{"compound": "YAuRu₂O₆", "space_group": "P2₁/c, No. 14", "method": "r2SCAN meta-GGA", "enthalpy of formation [eV atom⁻¹]": -1.64}
{"compound": "Co₃Pt₂Cu₃", "space_group": "P4mm, No. 99", "method": "r2SCAN meta-GGA", "enthalpy of formation [eV atom⁻¹]": -0.08}
{"compound": "Cu₃Mg₂AlO₈", "space_group": "P4₃32, No. 212", "method": "r2SCAN+U", "enthalpy of formation [eV atom⁻¹]": -1.78}
{"compound": "ReN₂", "space_group": "P4/mbm, No. 127", "method": "r2SCAN meta-GGA", "enthalpy of formation [eV atom⁻¹]": 0.57}